Simulation summary

PBE+D3 run on monoclinic S3SeSn2 [Cm], two-dimensional crystal, 3 layers thick (remark: doubtful) finished: mean electron mass = 0.36 m_e